DFT results

Q: What does mBEEF give for In1 Mn2 Rh1 [F4̄3m, #216] (remark: not the ground state)?
A: The magnetic moment per atom is 2.06 Bohr magnetons per atom.

Q: What does HSE06 give for Mn4 S1 Te3 [R3m, #160] (remark: not the ground state)?
A: The magnetic moment per atom is 2.50 Bohr magnetons per atom.

Q: What does PBEsol give for Mn1 Te1 [P6₃mc, #186] (at the lattice parameters of CdTe)?
A: The magnetic moment per atom is 2.50 Bohr magnetons per atom.

Q: What does PBEsol give for La2 Ni1 O6 V1 [R3̄, #148] (remark: not the ground state)?
A: The magnetic moment per atom is 0.25 Bohr magnetons per atom.

Q: What does LDA+SOC give for Co2 Fe1 N1 Pd1 [P4/mmm, #123] (applied [110]–[001] shear of +1.12%)?
A: The magnetic moment per atom is 1.16 Bohr magnetons per atom.

Q: What does r2SCAN give for Cs2 F5 Mo1 O1 [I4mm, #107]?
A: The magnetic moment per atom is 0.11 Bohr magnetons per atom.

Task: estimate the HISS result for Ga1 V3 [Pm3̄n, #223] (at the lattice parameters of Nb₃Ga).
Answer: magnetic moment per atom 1.48 Bohr magnetons per atom

Task: estimate the PBEsol result for CaMo2O4 [I41/amd] (+1.2% uniaxial strain along [100]).
Answer: magnetic moment per atom 0.00 Bohr magnetons per atom

Task: estimate the r2SCAN result for F6 Pd1 Ru1 [R3̄, #148] (under biaxial strain of +1% in the (0001) plane, other dimensions fixed) (remark: doubtful: two programs disagree under PBEsol).
Answer: magnetic moment per atom 0.00 Bohr magnetons per atom

Task: estimate the rSCAN result for Al1 Mn1 [Pm3̄m, #221] ((110) plane strained biaxially by +0.8%).
Answer: magnetic moment per atom 1.71 Bohr magnetons per atom

Q: What does PBEsol give for Co1 O6 Pt3 [Cmmm, #65] (at a pressure of 2 GPa) (remark: not the ground state)?
A: The magnetic moment per atom is 0.30 Bohr magnetons per atom.

Task: estimate the r2SCAN result for KVF2Cl2 [P4/mmm].
Answer: magnetic moment per atom 0.33 Bohr magnetons per atom

Task: estimate the HSE06 result for Fe1 Mg1 Pt2 [P4/mmm, #123].
Answer: magnetic moment per atom 1.02 Bohr magnetons per atom

Q: What does SOGGA give for Se1 Te3 Ti1 V1 [P3m1, #156]?
A: The magnetic moment per atom is 0.15 Bohr magnetons per atom.

Q: What does AM05 give for Fe4 Nb1 Ru1 [F4̄3m, #216]?
A: The magnetic moment per atom is 1.30 Bohr magnetons per atom.

Task: estimate the PBEsol result for Cu3 Mn1 Ni4 [Fmm2, #42].
Answer: magnetic moment per atom 0.60 Bohr magnetons per atom